First-principles data

We ran r2SCAN with HSE06 band edges on Fe incorporated on the Ta sublattice in Ta9VO25 [I-4, no. 82] (8g site at (0.12, 0.68, 1.0), under growth conditions most favorable to the defect) (remark: further charges may be stable) and found that its defect formation energy with E_F halfway between the VBM and CBM is 1.73 eV.